Calculated properties

amorphous GeSe2, reaction Ge-Se + H2S → Ge-SH + H-Se of one molecule with one Ge-Se bond, at one 2.36 Å bond picked as typical, with the attacked Ge bonded to 4 Se, and the leaving Se to 2 Ge at an angle of 102° to the bond by r2SCAN+rVV10 (remark: this method missed its lab check on reaction energies; a learned potential made the glass) => free energy of reaction (each gas at 1 bar, 25 °C) 1.09 eV, free energy of reaction (each gas at 1 bar, 400 °C) 1.68 eV, free energy of reaction (each gas at 1 bar, 900 °C) 2.42 eV
amorphous In-Ga-O with In:Ga = 1:5, Ga atom (bonded to 4 O; 3.87 Å from the defect) at an O vacancy (charge 0; the missing O was bonded to 1 In and 2 Ga; nearest metals Ga at 1.4 Å, In at 1.7 Å, Ga at 2.6 Å, Ga at 3.5 Å and Ga at 3.5 Å) by LAK on r2SCAN geometries (remark: such values missed their lab check; a learned potential made the glass; includes a lasting rearrangement of the glass) => quadrupole coupling C_Q of ⁷¹Ga -14.6 MHz
W diffusion along the Σ7 (21-30)[0001] symmetric tilt grain boundary in hcp Ru by r2SCAN (remark: this method missed its lab check; may depend on the cell's width) => activation energy in the easiest direction minus the bulk's -2.58 eV, activation energy in the easiest direction minus the bulk's, plus the segregation energy -2.92 eV
ZnO:La with compensating cation vacancies, layered hexagonal with the layers fixed flat, cation-site fractions 4.17% La and 2.08% vacant, unstressed, disorder represented by a single Zn45La2O48 quasirandom cell by r2SCAN (remark: not checked against measurements) => lattice constant a 3.441 Å, lattice constant c 4.505 Å
transfer of one iodine atom from SiH2I2* to the surface, leaving SiH2I*, on Ni/Si-terminated NiSi(111) at an initial coverage of 7.8 Ni* per nm², cell cross-section 1.16 nm^2 by r2SCAN+rVV10//rev-vdW-DF2 (remark: the same calculation in rev-vdW-DF2 missed its lab check on clean surfaces' barriers; the surface itself rearranges; an adsorbate has partly split; an adsorbed state may be short-lived; it may split as it lands; the path may rise further; only an estimate, as no saddle converged; further bonds break past the saddle) => activation barrier from the adsorbed reactant 0.05 eV
perovskite BaZrO3 with 1 Ga for Zr and 1 Ta for Zr in 8 formula units, lowest arrangement found, stress-free, space group P4/m, pseudocubic axes a ≤ b ≤ c by PBEsol on r2SCAN+rVV10 geometries (remark: this method missed its lab check; its symmetry isn't settled) => optical permittivity along a 4.96, optical permittivity along b 4.97, optical permittivity along c 4.97
zinc blende AlN co-doped with 4.17% B and 4.17% Lu on the cation sites, unstressed, disorder represented by a single Al44B2Lu2N48 quasirandom cell by r2SCAN (remark: the same calculation in HSE06 missed its lab check) => theoretical band gap (counting any defect levels) 3.61 eV
a-In-Zn-O (In:Zn = 2:1) containing an F_i defect, averaged across sites by DD-PBE0 (remark: a learned potential made the glass; not checked against measurements; a lower hop is often missed; one hop doesn't show how mobile it is) => lowest single-hop barrier (charge -1, F moves to another place) 0.99 eV
amorphous In-Ga-O with In:Ga = 1:1, Ga atom (bonded to 4 O at 1.82 to 1.86 Å), quenched structure 7, no defects by r2SCAN (remark: such values missed their lab check; a learned potential made the glass) => quadrupole coupling C_Q of ⁷¹Ga -11.6 MHz, field-gradient asymmetry η 0.30
Ga at the bcc Mo Σ17 (530)[001] symmetric tilt grain boundary, Mo substitutional site, 1.9 Å off the boundary plane, 1 solute/0.87 nm² by r2SCAN (remark: this method missed its lab check) => segregation energy from a substitutional site in bulk Mo (negative if bound) -0.26 eV
reaction Hf(CH3O)(MeCp)2(NH2)* → Hf(CH3O)(MeCp)2(NH)* + H* on Hf/N-terminated HfN(100) by optB88-vdW//rev-vdW-DF2 (remark: this method puts whole depositions too far uphill) => reaction energy (each species adsorbed separately) -0.08 eV
substitutional In on an Hf site near the amorphous HfO2/amorphous InGa3Zn2O8 interface, d = 0.4 Å from interface 1 into a-HfO2, local coordination 6 × O by HSE06 (remark: one site in one model; a metastable level; this method missed its lab check) => transition level above valence band of amorphous InGa3Zn2O8 (0/-1) 1.32 eV, transition level below conduction band of amorphous InGa3Zn2O8 (0/-1) 1.54 eV, transition level above valence band of amorphous HfO2 (0/-1) 0.76 eV, transition level below conduction band of amorphous HfO2 (0/-1) 4.79 eV
AlAs (aluminium arsenide) in F-43m, #216, recoil event initiated on the aluminum sublattice, E_PKA = 11.9 eV, one run, T = 0 K, 144 atoms, CN = 4 (As), initial velocity ≈3° off [110] and 38° off the PKA→bonded neighbor vector, impact parameter b = 0.2 Å to Al 4.0 Å ahead by RPBE on r2SCAN geometries (remark: not checked against measurements) => energy stored in the relaxed damage 4.70 eV
gaseous NbCl4(OSiMe3), name: tetrachloro(trimethylsiloxo)niobium by ωB97M-V//ωB97X-D3(BJ) (remark: not checked against measurements) => vertical ionization energy 10.56 eV, adiabatic ionization energy 9.47 eV, vertical electron affinity 2.57 eV, adiabatic electron affinity 3.01 eV, anion vertical detachment energy 3.33 eV
Ru(C6H6) adsorbate on the Al/Ru-terminated RuAl(110) facet by RPBE//rev-vdW-DF2 (remark: the same calculation in rev-vdW-DF2 missed its lab check) => formation energy (against Ru(s), CH4(g) and H2(g)) 7.24 eV
reaction Ir(hfac)(CO)2* → Ir(CF3C(O)CC(CF3)O)(CO)2* + H* on Ir(111) precovered with 15.5 Zn per nm², 1.61 nm² cell, hfac: hexafluoroacetylacetonate by RPBE//rev-vdW-DF2 (remark: the reactant is unbound in this method, so this means little) => activation barrier from the adsorbed reactant 2.33 eV
unpassivated InP(110) surface, etch step CH2F2(g) → CH2F (on 1 P) + F (on 1 In) (CH2F2 breaking its C-F bond), 1.47 nm^2 surface supercell by r2SCAN+rVV10 => Bader charge of the reacting In atom at the transition state 1.11 e, Bader charge of the reacting P atom at the transition state -0.83 e, Bader charge of the reacting C atom at the transition state 0.86 e, Bader charge of the reacting F atom at the transition state -0.68 e
hexagonal gallium mononitride, As–P complex (As_N–P_N), charge state 0, C1 symmetry by RPBE at r2SCAN's lattice => mean distance from P to 4 Ga neighbours (for the defect's P) 2.198 Å
monoclinic HfO2 in P21/c, Si on Hf's site next to a vacancy of O, on the O site with 3 Hf neighbours at a mean 2.08 Å, net spin 1 μB at charge +1 and 0 μB at charge 0, in a metastable form at charge +1 by HSE06 (remark: one charge is never the lowest (negative U); such energies were too low in their lab check) => vertical emission energy if radiative (electron capture at charge +1) 0.83 eV, vertical photoionization energy (electron release from charge 0) 3.83 eV
a-SiO2 surface at a coverage of 4.1 OH/nm², band of the bend of OH bonded to Si (mixed with the Si-O stretch of OH bonded to Si; 2 modes per cell) at the reacting site before the step O-H* + O-HfI3* → (O)2HfI2* + HI (earlier: HfI4 binds at O-H and loses I as HI), supercell cross-section 1.5 nm² by r2SCAN+rVV10 (remark: one small patch, and a learned potential made the glass) => share of the named motion in the band 58 %
amorphous In-Ga-O with In:Ga = 3:1, In atom (bonded to 5 O at 2.11 to 2.38 Å), quenched structure 7, no defects by r2SCAN (remark: such values missed their lab check, which had only other elements; a learned potential made the glass; the sign means little, as η is near 1) => quadrupole coupling C_Q of ¹¹⁵In 160 MHz, field-gradient asymmetry η 0.94
hafnon (hafnium(IV) silicate), substitutional Fe on the Hf site, charge -1, spin 5/2, about D2d symmetry, nucleus: Hf with 8 O at 2.06 to 2.28 Å, 3.56 Å from the atom with the most spin, mean of 4 alike by r2SCAN on HSE06 geometries => net spin on the atom (in its Voronoi cell) 0.002 electrons
reaction Rh(MeCp)(chd)* → Rh(cyclo[CH2CHCHCHCHCH])(MeCp)* + H* on Rh(211), chd: 1,3-cyclohexadiene by harmonic transition-state theory on rev-vdW-DF2 (remark: this method missed its lab check on barriers; an adsorbate's ring lies on the surface, and has nearly left its metal; DFT didn't follow the whole path) => log10 of the forward rate constant in s⁻¹ (200 °C) 12.0, log10 of the forward rate constant in s⁻¹ (300 °C) 12.2, log10 of the forward rate constant in s⁻¹ (400 °C) 12.3
gaseous RhO3, name: rhodium trioxide by G0W0@ωB97X-D3(BJ)//ωB97X-D3(BJ) (remark: not checked against measurements; spin-contaminated) => binding energy of occupied level 7 (counted from the highest, with levels of like energy grouped) 13.7 eV, binding energy of occupied level 8 (counted from the highest, with levels of like energy grouped) 14.5 eV, binding energy of occupied level 9 (counted from the highest, with levels of like energy grouped) 15.5 eV, binding energy of occupied level 10 (counted from the highest, with levels of like energy grouped) 15.9 eV, binding energy of occupied level 11 (counted from the highest, with levels of like energy grouped) 16.1 eV, binding energy of occupied level 12 (counted from the highest, with levels of like energy grouped) 16.4 eV
4H-carborundum in P63mc, #186, Ti interstitial, 4H polytype, charge +2, 2 unpaired electrons, no free-carrier scattering, 1e20 defects/cm³, direction-averaged by PBEsol (partly with r2SCAN force constants) + T-matrix and Boltzmann transport (remark: the same calculation in r2SCAN missed its lab check on dopants that give free carriers; the defect's scattering is probably a little low; leaves out scattering by the defect's spin or reorientation; from a small supercell, whose images affect the defect strongly; the force constants are rough) => lattice thermal conductivity at 300 K (free paths limited by boundaries to 20 nm) 22.3 W/(m K), lattice thermal conductivity at 300 K (free paths limited by boundaries to 100 nm) 46.7 W/(m K), lattice thermal conductivity at 300 K (free paths limited by boundaries to 1000 nm) 95.5 W/(m K)
orthorhombic strontium bismuth tantalum oxide in Cmc21, #36, substitutional Cd on the Ta site by HSE06 (remark: a charge may not be stable; the host's gap is unsure) => transition level above valence band (+1/0) 0.53 eV, transition level below conduction band (+1/0) 3.23 eV
near-interface Hf-O bond in amorphous HfO2 on 1L MoS2, 2.1 Å into the amorphous HfO2 from interface 1, total charge 0, reaction: Hf-O + HF → Hf-F + H-O by RPBE (remark: one path at one site in one model; a doubtful saddle; no saddle lies above both ends; not checked against measurements) => energy of the transition state relative to the neutral site alone and HF in the gas 1.15 eV
added fluorine atom in amorphous Ru70Ta30, mean across supercells, equilibrium occupancy θ = 0.5 at the most stable site, ideal F2 gas by RPBE on rescaled r2SCAN geometries (remark: not checked against measurements; the glass itself settled at a site, which makes this unsure; a most stable site has a host atom moved to another place, and a lower one may have been missed; a learned potential made the glass) => log10 of the gas pressure in bar (25 °C) -36.1, log10 of the gas pressure in bar (100 °C) -27.2, log10 of the gas pressure in bar (400 °C) -11.4
otherwise clean GaP(110), reaction C2H5* → H* + C2H4(g) (β-hydride elimination; the group's β H atom goes to a surface P atom that is bonded to its site) at two bonded surface atoms (Ga-C2H5 and bare P), 1.25 nm² cell by r2SCAN+rVV10 => H-P distance at the transition state (a bond that the reaction forms) 1.55 Å, C-H distance at the transition state (a bond that the reaction breaks) 1.67 Å, Ga-C distance at the transition state (a bond that the reaction breaks, shorter of two) 2.05 Å, Ga-C distance at the transition state (a bond that the reaction breaks, longer of two) 2.85 Å, lower bound on the transition state's imaginary frequency 858 cm-1
a (100) superlattice of anatase TiO2 and SnO2, 3 and 1 cation planes in turn, stress-free by LDA (remark: not checked against measurements) => energy relative to 0.75 anatase TiO2 + 0.25 rutile SnO2 137.6 meV per formula unit
ordered AlSb0.5As0.5 in P-4m2, #115, substitutional H on the Sb site, ordered phase of the alloy by DD-RSH-CAM (remark: a charge may not be stable; spin-orbit coupling matters here, and is left out) => transition level above valence band (+2/0) 0.27 eV, transition level below conduction band (+2/0) 1.15 eV
first intermediate in the aqueous cleavage of the Ge-Ge bond of Ge(GeH3)(OH)2-GeH3 (a cluster model of germanium) by HF, 4 further explicit waters, etchant at 1 mol/L, associative path; at this point: adduct by B3LYP-D4/C-PCM => Ge-Ge distance (bond to the leaving group) 2.441 Å, Ge-F distance (new bond) 2.102 Å, angle between the new bond and the bond to the leaving group 85 degrees